DFT results

| crystal | case | functional | remark | minimum O–Zr bond length [Å] | d_max(O–Zr) [Å] | surface–adsorbate O–Si bond length [Å] |
|---|---|---|---|---|---|---|
| hydroxylated monoclinic ZrO2 (001) facet with 7.5 μ-OH groups per nm² | surface O atom (bonded to 2 Zr, and to Si of the adsorbate; level with the adsorbate-free surface's top heavy atom) beside the adsorbed product of the step O-H* + SiMe3(NMe2) → O-SiMe3* + HNMe2, θ = 0.93 nm⁻² | r²SCAN+rVV10 | the product may have lower forms | 2.16 | 2.21 | 1.66 |